Simulation summary

At the DFT-PBEsol level, the band of the torsion of OH2 bonded to Zr (3 modes per cell) on hydroxylated (-111) surface of monoclinic ZrO₂ with 2.3 terminal OH/nm², 2.3 bridging OH/nm² and 2.3 H₂O/nm² (1.3 nm² supercell) (remark: not checked against measurements; rough, from few k-points) shows an in-plane infrared intensity Ix + Iy per cell of 130 km/mol.
At the HSE06 at r2SCAN's lattice level, a substitutional N impurity at the O site paired with a H interstitial defect in corundum (aluminium oxide) (charge 0, C1 symmetry, local vibrational mode: the 3rd highest of 3, a bend or wag of H across its bond to N) shows a harm. freq. of 986 cm^-1.